Simulation summary

1. VMoCrMn [#216]: DFT (r2SCAN) PDOS(EF) of vanadium 3d orbitals per eV per atom of V 0.68, PDOS(EF) of molybdenum 4d orbitals per eV per atom of Mo 0.60, PDOS(EF) of chromium 3d orbitals per eV per atom of Cr 0.37, PDOS(EF) of manganese 3d orbitals per eV per atom of Mn 0.68
2. Ni2ZnSi [P4/mmm]: DFT (r2SCAN) PDOS(EF) of nickel 3d orbitals per eV per atom of Ni 0.38, PDOS(EF) of zinc 3d orbitals per eV per atom of Zn 0.009, PDOS(EF) of silicon 3p orbitals per eV per atom of Si 0.21
3. NbRhGa2 [#123]: DFT (r2SCAN) PDOS(EF) of niobium 4d orbitals per eV per atom of Nb 0.65, PDOS(EF) of rhodium 4d orbitals per eV per atom of Rh 0.49, PDOS(EF) of gallium 4s orbitals per eV per atom of Ga 0.027, PDOS(EF) of gallium 4p orbitals per eV per atom of Ga 0.15
4. ZnNi5Se8 [#216]: DFT (r2SCAN) PDOS(EF) of zinc 3d orbitals per eV per atom of Zn 0.025, PDOS(EF) of nickel 3d orbitals per eV per atom of Ni 0.46, PDOS(EF) of selenium 4p orbitals per eV per atom of Se 0.47
5. Eu2RhSbO7 [Imma]: DFT (r2SCAN) PDOS(EF) of europium 5d orbitals per eV per atom of Eu 0.031, PDOS(EF) of europium 4f orbitals per eV per atom of Eu 2.64, PDOS(EF) of rhodium 4d orbitals per eV per atom of Rh 0.43, PDOS(EF) of antimony 5s orbitals per eV per atom of Sb 0.003, PDOS(EF) of antimony 5p orbitals per eV per atom of Sb 0.019, PDOS(EF) of oxygen 2p orbitals per eV per atom of O 0.096
6. Ca3Ni4Al7 [#12]: DFT (r2SCAN) PDOS(EF) of calcium 3d orbitals per eV per atom of Ca 0.30, PDOS(EF) of nickel 3d orbitals per eV per atom of Ni 0.43, PDOS(EF) of aluminum 3p orbitals per eV per atom of Al 0.35
7. La2Pt3CuSb4 [P-4m2]: DFT (r2SCAN) PDOS(EF) of lanthanum 5d orbitals per eV per atom of La 0.34, PDOS(EF) of lanthanum 4f orbitals per eV per atom of La 0.096, PDOS(EF) of platinum 5d orbitals per eV per atom of Pt 0.19, PDOS(EF) of copper 3d orbitals per eV per atom of Cu 0.077, PDOS(EF) of antimony 5s orbitals per eV per atom of Sb 0.027, PDOS(EF) of antimony 5p orbitals per eV per atom of Sb 0.23
8. VW2Cr [#123]: DFT (r2SCAN) PDOS(EF) of vanadium 3d orbitals per eV per atom of V 0.57, PDOS(EF) of tungsten 5d orbitals per eV per atom of W 0.26, PDOS(EF) of chromium 3d orbitals per eV per atom of Cr 0.40
9. Sc6OsZn5 [#65]: DFT (r2SCAN) PDOS(EF) of scandium 3d orbitals per eV per atom of Sc 0.88, PDOS(EF) of osmium 5d orbitals per eV per atom of Os 0.20, PDOS(EF) of zinc 3d orbitals per eV per atom of Zn 0.017
10. Mg2Sn9O13 [#12]: DFT (r2SCAN) PDOS(EF) of tin 5s orbitals per eV per atom of Sn 0.025, PDOS(EF) of tin 5p orbitals per eV per atom of Sn 0.072, PDOS(EF) of oxygen 2p orbitals per eV per atom of O 0.012
11. LaAu2InGa [#129]: DFT (r2SCAN) PDOS(EF) of lanthanum 5d orbitals per eV per atom of La 1.08, PDOS(EF) of lanthanum 4f orbitals per eV per atom of La 0.12, PDOS(EF) of gold 5d orbitals per eV per atom of Au 0.12, PDOS(EF) of indium 5s orbitals per eV per atom of In 0.045, PDOS(EF) of indium 5p orbitals per eV per atom of In 0.67, PDOS(EF) of gallium 4s orbitals per eV per atom of Ga 0.064
12. Mg3Zn5 [Cmmm]: DFT (r2SCAN) PDOS(EF) of zinc 3d orbitals per eV per atom of Zn 0.006
13. Sc6Bi3As2Te [C2/m]: DFT (r2SCAN) PDOS(EF) of scandium 3d orbitals per eV per atom of Sc 0.45, PDOS(EF) of bismuth 6s orbitals per eV per atom of Bi 0.002, PDOS(EF) of bismuth 6p orbitals per eV per atom of Bi 0.099, PDOS(EF) of arsenic 4s orbitals per eV per atom of As 0.002, PDOS(EF) of arsenic 4p orbitals per eV per atom of As 0.047, PDOS(EF) of tellurium 5s orbitals per eV per atom of Te 0.003
14. BaPd4As3 [#123]: DFT (r2SCAN) PDOS(EF) of barium 5d orbitals per eV per atom of Ba 0.31, PDOS(EF) of palladium 4d orbitals per eV per atom of Pd 0.42, PDOS(EF) of arsenic 4s orbitals per eV per atom of As 0.031, PDOS(EF) of arsenic 4p orbitals per eV per atom of As 0.60
15. Y5Ru4Cu [#123]: DFT (r2SCAN) PDOS(EF) of yttrium 4d orbitals per eV per atom of Y 0.41, PDOS(EF) of ruthenium 4d orbitals per eV per atom of Ru 0.43, PDOS(EF) of copper 3d orbitals per eV per atom of Cu 0.091
16. ScTi2Cu4 [I4/mmm]: DFT (r2SCAN) PDOS(EF) of scandium 3d orbitals per eV per atom of Sc 0.58, PDOS(EF) of titanium 3d orbitals per eV per atom of Ti 0.81, PDOS(EF) of copper 3d orbitals per eV per atom of Cu 0.059
17. CuAl [#51]: DFT (r2SCAN) PDOS(EF) of copper 3d orbitals per eV per atom of Cu 0.051, PDOS(EF) of aluminum 3p orbitals per eV per atom of Al 0.12
18. BaAgIn2 [#166]: DFT (r2SCAN) PDOS(EF) of barium 5d orbitals per eV per atom of Ba 0.66, PDOS(EF) of silver 4d orbitals per eV per atom of Ag 0.069, PDOS(EF) of indium 5s orbitals per eV per atom of In 0.061, PDOS(EF) of indium 5p orbitals per eV per atom of In 0.73
19. LaTiGe [I4/mmm]: DFT (r2SCAN) PDOS(EF) of lanthanum 5d orbitals per eV per atom of La 0.56, PDOS(EF) of lanthanum 4f orbitals per eV per atom of La 0.046, PDOS(EF) of titanium 3d orbitals per eV per atom of Ti 0.57, PDOS(EF) of germanium 4s orbitals per eV per atom of Ge 0.003, PDOS(EF) of germanium 4p orbitals per eV per atom of Ge 0.12
20. MgHfPt2 [#63]: DFT (r2SCAN) PDOS(EF) of hafnium 5d orbitals per eV per atom of Hf 0.74, PDOS(EF) of platinum 5d orbitals per eV per atom of Pt 0.28
21. CaMnGa4 [#51]: DFT (r2SCAN) PDOS(EF) of calcium 3d orbitals per eV per atom of Ca 0.25, PDOS(EF) of manganese 3d orbitals per eV per atom of Mn 0.91, PDOS(EF) of gallium 4s orbitals per eV per atom of Ga 0.047, PDOS(EF) of gallium 4p orbitals per eV per atom of Ga 0.25
22. NiIr2Zn5 [#139]: DFT (r2SCAN) PDOS(EF) of nickel 3d orbitals per eV per atom of Ni 0.36, PDOS(EF) of iridium 5d orbitals per eV per atom of Ir 0.41, PDOS(EF) of zinc 3d orbitals per eV per atom of Zn 0.012
23. NdPd3S4 [#223]: DFT (r2SCAN) PDOS(EF) of neodymium 5d orbitals per eV per atom of Nd 0.021, PDOS(EF) of palladium 4d orbitals per eV per atom of Pd 0.53, PDOS(EF) of sulfur 3p orbitals per eV per atom of S 0.32
24. RhIn2Sn [Cmcm]: DFT (r2SCAN) PDOS(EF) of rhodium 4d orbitals per eV per atom of Rh 0.32, PDOS(EF) of indium 5s orbitals per eV per atom of In 0.056, PDOS(EF) of indium 5p orbitals per eV per atom of In 0.25, PDOS(EF) of tin 5s orbitals per eV per atom of Sn 0.096, PDOS(EF) of tin 5p orbitals per eV per atom of Sn 0.23
25. Pt3Ga2Bi [#63]: DFT (r2SCAN) PDOS(EF) of platinum 5d orbitals per eV per atom of Pt 0.23, PDOS(EF) of gallium 4s orbitals per eV per atom of Ga 0.078, PDOS(EF) of gallium 4p orbitals per eV per atom of Ga 0.31, PDOS(EF) of bismuth 6s orbitals per eV per atom of Bi 0.074, PDOS(EF) of bismuth 6p orbitals per eV per atom of Bi 0.48
26. La4Ge2Bi [#122]: DFT (r2SCAN) PDOS(EF) of lanthanum 5d orbitals per eV per atom of La 0.94, PDOS(EF) of lanthanum 4f orbitals per eV per atom of La 0.079, PDOS(EF) of germanium 4s orbitals per eV per atom of Ge 0.007, PDOS(EF) of germanium 4p orbitals per eV per atom of Ge 0.11, PDOS(EF) of bismuth 6s orbitals per eV per atom of Bi 0.007, PDOS(EF) of bismuth 6p orbitals per eV per atom of Bi 0.096
27. Mg3NiRu2Sn3 [#189]: DFT (r2SCAN) PDOS(EF) of nickel 3d orbitals per eV per atom of Ni 0.32, PDOS(EF) of ruthenium 4d orbitals per eV per atom of Ru 0.85, PDOS(EF) of tin 5s orbitals per eV per atom of Sn 0.044, PDOS(EF) of tin 5p orbitals per eV per atom of Sn 0.38
28. Rb3Ce2SnS6 [#12]: r2SCAN+rVV10 PDOS(EF) of cerium 5d orbitals per eV per atom of Ce 0.004, PDOS(EF) of cerium 4f orbitals per eV per atom of Ce 5.56, PDOS(EF) of tin 5s orbitals per eV per atom of Sn 0.00, PDOS(EF) of tin 5p orbitals per eV per atom of Sn 0.004, PDOS(EF) of sulfur 3p orbitals per eV per atom of S 0.004
29. Zr2CoP [Amm2]: DFT (r2SCAN) PDOS(EF) of zirconium 4d orbitals per eV per atom of Zr 0.73, PDOS(EF) of cobalt 3d orbitals per eV per atom of Co 0.70, PDOS(EF) of phosphorus 3p orbitals per eV per atom of P 0.056
30. TaNb6Pd [#200]: DFT (r2SCAN) PDOS(EF) of tantalum 5d orbitals per eV per atom of Ta 1.27, PDOS(EF) of niobium 4d orbitals per eV per atom of Nb 1.47, PDOS(EF) of palladium 4d orbitals per eV per atom of Pd 0.58
31. Ta2MoTe2S4 [#156]: r2SCAN+rVV10 PDOS(EF) of tantalum 5d orbitals per eV per atom of Ta 1.36, PDOS(EF) of molybdenum 4d orbitals per eV per atom of Mo 0.65, PDOS(EF) of tellurium 5s orbitals per eV per atom of Te 0.002, PDOS(EF) of tellurium 5p orbitals per eV per atom of Te 0.46, PDOS(EF) of sulfur 3p orbitals per eV per atom of S 0.16
32. CaIr2Al3 [#63]: DFT (r2SCAN) PDOS(EF) of calcium 3d orbitals per eV per atom of Ca 0.42, PDOS(EF) of iridium 5d orbitals per eV per atom of Ir 0.38, PDOS(EF) of aluminum 3p orbitals per eV per atom of Al 0.30